According to r²SCAN, LiCa2Mg2B3N6 [Fmmm] has a mean interatomic distance between magnesium and its 6 nearest neighbouring atoms of 2.326 angstrom. According to PBEsol, MgZn3Ge4O12 [C2] has a mean interatomic distance between magnesium and its 6 nearest neighbouring atoms of 2.084 angstrom and a mean interatomic distance between zinc and its 6 nearest neighbouring atoms of 2.125 angstrom. At the PBEsol level, magnesium nickel chromium oxide (MgNiCr2O8) [C2/m] shows a mean interatomic distance between magnesium and its 6 nearest neighbouring atoms of 2.088 angstrom and a mean interatomic distance between nickel and its 6 nearest neighbouring atoms of 1.982 angstrom. At the PBE level, MgCdSe2O8 [C2/m] shows a mean interatomic distance between magnesium and its 6 nearest neighbouring atoms of 2.119 angstrom and a mean interatomic distance between cadmium and its 6 nearest neighbouring atoms of 2.352 angstrom. According to PBE, CoMg2Zn2O5 [Imm2] has a mean interatomic distance between magnesium and its 6 nearest neighbouring atoms of 2.132 angstrom. According to PBE, magnesium cadmium zinc oxide (MgCd4ZnO6) [Cm] has a mean interatomic distance between magnesium and its 6 nearest neighbouring atoms of 2.204 angstrom and a mean interatomic distance between cadmium and its 6 nearest neighbouring atoms of 2.363 angstrom. According to r²SCAN, MgCdZn2Si2O8 [C2/m] has a mean interatomic distance between magnesium and its 6 nearest neighbouring atoms of 2.113 angstrom and a mean interatomic distance between cadmium and its 6 nearest neighbouring atoms of 2.224 angstrom. According to PBEsol, MgZnSi2O6 [C2/c] has a mean interatomic distance between magnesium and its 6 nearest neighbouring atoms of 2.113 angstrom and a mean interatomic distance between zinc and its 6 nearest neighbouring atoms of 2.296 angstrom. At the LDA level, Ca2MgCdSi4O12 [C2] shows a mean interatomic distance between magnesium and its 6 nearest neighbouring atoms of 2.070 angstrom and a mean interatomic distance between cadmium and its 6 nearest neighbouring atoms of 2.219 angstrom.